{"formula": "BaLa2Ru", "sg": "Pmmn", "xc": "r2SCAN meta-GGA", "total magnetic moment per atom [μB/atom]": 0.00}
{"formula": "MgIr4Zn8", "sg": "I4/mmm", "xc": "r2SCAN meta-GGA", "Ir quadrupolar coupling magnitude [MHz]": 608, "highest Ir NQR frequency [MHz]": 307}
{"formula": "27R-silicon carbide", "case": "CB electrons", "xc": "r²SCAN + spin-orbit coupling", "Seebeck coefficient at 600 K and a carrier concentration of 1e+18 cm⁻³ [uV/K]": -562, "Seebeck coefficient at 600 K and a carrier concentration of 1e+19 cm⁻³ [uV/K]": -365, "Seebeck coefficient at 600 K and a carrier concentration of 1e+20 cm⁻³ [uV/K]": -173, "Seebeck coefficient at 600 K and a carrier concentration of 1e+21 cm⁻³ [uV/K]": -61}
{"formula": "Sc12IrIn3", "sg": "No. 123", "case": "193Ir Mössbauer spectrum", "xc": "r2SCAN meta-GGA", "quadrupole splitting (QS) at the Ir site [mm/s]": 3.85, "EFG Vzz (Ir) [×10²¹ V/m²]": 24.9, "EFG asymmetry (Ir)": 0.00}
{"formula": "YMg5Pt2", "sg": "Immm", "xc": "r2SCAN meta-GGA", "EFG Vzz (Pt) [×10²¹ V/m²]": -7.91, "EFG asymmetry (Pt)": 0.08}
{"formula": "NiPd2O2(SeO4)", "sg": "C2/c", "xc": "r²SCAN+U shifted to the HSE06 gap", "589 nm absorption coefficient due to k-conserving transitions [per μm]": 46}
{"formula": "Cr gate on SiO2", "xc": "r2SCAN meta-GGA", "remark": "a learned potential made the glass", "unrelaxed work of separation [J/m2]": 1.877}
{"formula": "AgAuZn3", "sg": "No. 63", "case": "197Au Mössbauer spectrum", "xc": "r2SCAN meta-GGA", "quadrupole splitting (QS) at the Au site [mm/s]": -1.88, "EFG Vzz (Au) [×10²¹ V/m²]": -16.8, "EFG asymmetry (Au)": 0.57}
{"formula": "Ag3GeBr2F6", "sg": "C2/m", "xc": "r2SCAN meta-GGA", "Curie temperature [K]": 25, "TMF [K]": 32, "Weiss temperature [K]": 32, "energy width of the spin-wave spectrum [meV]": 36, "quadratic spin-wave dispersion coefficient [meV Å²]": 169, "Aex [pJ/m]": 0.24}
{"formula": "tetragonal BaTiO3(100)/BaSrTi2O6(110) [perovskite (100)] interface", "xc": "r²SCAN+rVV10 with HSE06 band edges", "valence band step from BaSrTi2O6 to BaTiO3 [eV]": 0.01, "conduction band step from BaSrTi2O6 to BaTiO3 [eV]": -0.01}
{"formula": "Ti4Fe3Co2", "sg": "No. 164", "xc": "r²SCAN + spin-orbit coupling", "MAE per unit volume [MJ/m³]": 0.17, "MCA energy [meV per magnetic atom]": 0.025, "μ₀H_K [T]": 0.82, "hardness parameter κ": 0.89, "theoretical maximum energy product [kJ/m³]": 53}
{"formula": "Bi2SiO5(110)/PtO2(010) interface", "xc": "r²SCAN+rVV10 with HSE06 band edges", "remark": "this method missed its lab check", "valence band step from PtO2 to Bi2SiO5 [eV]": -0.03, "conduction band step from PtO2 to Bi2SiO5 [eV]": 1.56}
{"formula": "Zr3Ta2C5", "sg": "No. 166", "case": "neutral tantalum vacancy, Ta-rich", "xc": "r2SCAN meta-GGA", "remark": "ends as Zr on Ta's site beside a vacancy of Zr", "change in net magnetisation [μB]": 0.0}
{"formula": "cubic zirconium tungstate", "sg": "No. 198", "case": "tungsten on the zirconium site, in the growth that favours it most", "xc": "r²SCAN with HSE06 band edges", "remark": "further charges may be stable", "formation energy with the Fermi level at midgap [eV]": 0.04}
{"formula": "TiSnO4", "sg": "Cm", "case": "Al on Ti's site, site 2a at 0 0 0, in the growth that favours it most", "xc": "r²SCAN with HSE06 band edges", "charge-state 0 formation energy (EF at the VB maximum) [eV]": 1.52}
{"formula": "MnCoAlSi", "sg": "No. 47", "xc": "r²SCAN + spin-orbit coupling", "MAE per unit volume [MJ/m³]": 0.0038, "MCA energy [meV per magnetic atom]": 0.0005}
{"formula": "CuAuF6", "sg": "No. 14", "xc": "r²SCAN+U", "EFG Vzz (Au) [×10²¹ V/m²]": -16.6, "EFG asymmetry (Au)": 0.08}
{"formula": "AuScSnS3", "sg": "No. 63", "xc": "r2SCAN meta-GGA", "EFG Vzz (Au) [×10²¹ V/m²]": -41.9, "EFG asymmetry (Au)": 0.03, "Au quadrupolar coupling magnitude [MHz]": 555, "highest Au NQR frequency [MHz]": 277}
{"formula": "laurionite-type lead hydroxyiodide", "case": "carbon incorporated on the oxygen sublattice", "xc": "r²SCAN with HSE06 band edges", "(+/0) donor level above the valence band [eV]": 1.81, "donor ionization energy (+/0) [eV]": 1.87}
{"formula": "K3DyBi2Se6", "sg": "No. 12", "xc": "HSE06 hybrid DFT", "remark": "4f levels left out", "bandgap calculated with spin–orbit coupling (SOC) [eV]": 1.90, "calculated smallest direct gap including spin–orbit coupling (SOC) [eV]": 1.98}
{"formula": "IrCuGa2", "sg": "No. 67", "xc": "r2SCAN meta-GGA", "EFG Vzz (Ir) [×10²¹ V/m²]": -7.69, "EFG asymmetry (Ir)": 0.06, "Ir quadrupolar coupling magnitude [MHz]": 152, "highest Ir NQR frequency [MHz]": 75.9}
{"formula": "TiCoZn", "sg": "Cmcm", "xc": "r²SCAN + spin-orbit coupling", "MAE per unit volume [MJ/m³]": 0.15, "MCA energy [meV per magnetic atom]": 0.038}
{"formula": "pilsenite (Bi4Te3)", "xc": "r²SCAN+rVV10", "formation energy relative to the convex hull [meV per atom]": 0.0}
{"formula": "LaHfAu2Ga2", "sg": "No. 187", "xc": "r2SCAN meta-GGA", "Hf quadrupolar coupling magnitude [MHz]": 84.4, "highest Hf NQR frequency [MHz]": 18.1, "EFG Vzz (Au) [×10²¹ V/m²]": 24.7, "EFG asymmetry (Au)": 0.00, "Au quadrupolar coupling magnitude [MHz]": 327, "highest Au NQR frequency [MHz]": 164}
{"formula": "La2Si2O7", "sg": "P1", "case": "neutral Si vacancy, site 1a at 0.58 0.44 0.36, Si-rich", "xc": "r2SCAN meta-GGA", "formation enthalpy [eV]": 11.46}
{"formula": "MnHC2O3", "sg": "P21/c", "case": "at 300 K", "xc": "r2SCAN meta-GGA", "heat-capacity-weighted relative anharmonic linewidth (% of phonon frequency)": 4.1}
{"formula": "CaMn2AsO4", "sg": "No. 5", "xc": "HSE06 hybrid DFT", "calculated band gap [eV]": 2.18}
{"formula": "Ni2IrPd", "sg": "No. 123", "xc": "r²SCAN + spin-orbit coupling", "Ni orbital moment for magnetization along the c axis [μB]": 0.038, "Ni orbital moment for magnetization along [110] [μB]": 0.032}
{"formula": "Ta2Ni9Cu", "sg": "P4/mmm", "xc": "r2SCAN meta-GGA", "universal elastic anisotropy index": 0.82}
{"formula": "HfMnAl5", "sg": "No. 123", "xc": "r2SCAN meta-GGA", "TN [K]": 706, "TMF [K]": 1000, "Weiss temperature [K]": 103, "energy width of the spin-wave spectrum [meV]": 305, "fastest spin-wave speed [km/s]": 110}
{"formula": "YSb3S6", "sg": "No. 11", "case": "p-type carriers", "xc": "r²SCAN + spin-orbit coupling", "remark": "The undoped crystal's own electrons and holes change the coefficient by 10 μV/K or more up to 10¹⁸ per cm³ at 900 K, and the second set's often at heavier doping and lower temperature too. Those values hang on the gap, and on giving electrons and holes the same relaxation time. r2SCAN usually makes a gap too narrow. HSE06 gives these bands a gap of 1.49 eV", "Seebeck coefficient at 300 K and a carrier concentration of 1e+21 cm⁻³ [uV/K]": 8}
{"formula": "Cd3Se2S", "sg": "Cc", "xc": "r²SCAN+rVV10", "root mean square displacement (RMSD) of Cd along the crystallographic a axis at 298 K [Å]": 0.144, "square root of the b-axis mean-square displacement of Cd at 298 K [Å]": 0.143, "root-mean-square displacement of cadmium along the c axis at 298 K [Å]": 0.145, "root mean square displacement (RMSD) of Se along the crystallographic a axis at 298 K [Å]": 0.128, "square root of the b-axis mean-square displacement of Se at 298 K [Å]": 0.127, "root-mean-square displacement of selenium along the c axis at 298 K [Å]": 0.130}